Computed values

* Pb₂ZrTiO₆ (space group R3m), Moᵢ center: r²SCAN (remark: the spin is unsure; a lower state may be missing) number of unpaired electrons (q = +6) 0.0, number of unpaired electrons (q = +5) 1, number of unpaired electrons (q = +4) 2, number of unpaired electrons (q = +3) 3, number of unpaired electrons (q = +2) 4, number of unpaired electrons (q = +1) 3
* beta-Ga2O3 (space group C2/m), Mg on Ga's site next to a vacancy of O, charge -1, on the O site with 3 Ga at 1.84 to 1.94 Å and the Ga site with 6 O at 1.94 to 2.07 Å, atom: Mg with 5 O at 1.97 to 2.09 Å, part of the defect: r2SCAN ΔSCF (remark: such values missed their lab check, which had only other elements; the frozen core may make Mg's shifts 10 to 20% too large) Mg 2p XPS chemical shift vs. Mg on the Ga site (q = -1) 0.45 eV, Mg 2p initial-state CLS vs. Mg_Ga (q = -1) 0.56 eV, Mg 2p XPS shift due to final-state effects (referenced to magnesium substituting for gallium in the -1 charge state) -0.11 eV
* the gas-phase reaction CuCl(NCMe) → CuCl + MeCN, NCMe: acetonitrile: a collision-limit estimate on ωB97M(2)//PBE0-D3(BJ) (remark: not checked against measurements) log10 k_∞ (s⁻¹), upper bound, 200 °C -3.6, log10 k_∞ (s⁻¹), upper bound, 300 °C 0.1, log10 k_∞ (s⁻¹), upper bound, 400 °C 2.7
* As substituting for one Co atom at a depth of 3.8 Å in Si-terminated CoSi₂(111): BEEF-vdW on rescaled rev-vdW-DF2 geometries (remark: the same calculation in rev-vdW-DF2 missed its lab check on pure metals; the thin clean slab is slightly more stable with its upper planes slid) substitution energy ΔE_sub (As source: AsH₃ gas minus 3/2 H₂, Co sink: bulk ferromagnetic Co) 1.63 eV
* a-InGaZnO (In:Ga:Zn = 1:1:4), In atom (neighbours O at 2.16, 2.17, 2.20, 2.20, 2.21 and 2.35 Å; nearest metal Ga at 3.01 Å; 4.17 Å from the defect) at an O vacancy (charge +1; the missing O was bonded to 1 In and 3 Zn; nearest metals Zn at 1.7 Å, Zn at 1.9 Å, In at 2.1 Å, Zn at 2.5 Å and Ga at 3.6 Å): r²SCAN (remark: not checked against measurements; a learned potential made the glass; it may ionize in a larger cell; this method's Ga and In couplings were 30 to 70% too small in two measured radicals; the isotropic part lacks core polarization; this form is never the stable one in HSE06) Fermi contact term for ¹¹⁵In 31.3 MHz, ¹¹⁵In A-tensor principal value (smallest by absolute value) 30.9 MHz, principal value of A(¹¹⁵In) with the second-largest magnitude 31.1 MHz, ¹¹⁵In hyperfine interaction along the principal axis of strongest coupling 31.8 MHz
* pair of neutral Cu and Se atoms in vacuum, lowest state identified, spin-unrestricted SCF: scalar-relativistic r2SCAN net number of unpaired spins at a separation of 0.25 Å 1, net number of unpaired spins at a separation of 0.3 Å 1, net number of unpaired spins at a separation of 0.35 Å 1, net number of unpaired spins at a separation of 0.4 Å 1, net number of unpaired spins at a separation of 0.45 Å 5, net number of unpaired spins at a separation of 0.5 Å 1
* the gas-phase reaction Mo(cod)(CO)4 → Mo(CO)4 + cod, cod: 1,5-cyclooctadiene: ωB97M(2)//PBE0-D3(BJ) (remark: not checked against measurements) DH_298 (bond dissociation enthalpy) 254.9 kJ mol⁻¹
* Ta_Si substitutional defect at the (011) twin boundary in C54-type TiSi₂, areal solute density 1/1.13 nm⁻², indices referred to a cell with a < b < c: RPBE (remark: not checked against measurements) energy of the solute at its most stable segregation site minus that on a substitutional site in bulk TiSi₂ -0.13 eV